{"formula": "Si2GeSn", "sg": "Cm", "case": "-1.5% uniaxial strain along [010], other dimensions held", "xc": "HSE12s", "computed band gap [eV]": 0.37}